formula	symmetry	system	method	remark	formation energy from the elements [eV/atom]
Ta4MoWCo2	P4/mmm	superlattice period 1 + 1	LDA	doubtful: it includes the strain energy of another functional's geometry	-0.07
PdPtSi2	Pmn21	superlattice period 2 + 2	rSCAN	doubtful: it includes the strain energy of another functional's geometry	-0.59
Sn2Ge2SSeTe2	Pm	superlattice period 2 + 2	rev-vdW-DF2	-	-0.26
Li2Mg2BiAs	P21/m	superlattice period 2 + 2	PET-OMat-S (machine-learned potential)	-	-0.50
HfZrSeTe3	P3m1	superlattice period 2 + 2	LDA	doubtful: it includes the strain energy of another functional's geometry	-0.99
PtAu4	R-3m	-	PET-OMat-S (machine-learned potential)	-	0.00
AlInGa2N2As2	Pm	superlattice period 1 + 1	MACE-MPA-0 (machine-learned potential)	-	-0.29
EuIn2Si2	P4mm	-	PBEsol	-	-0.01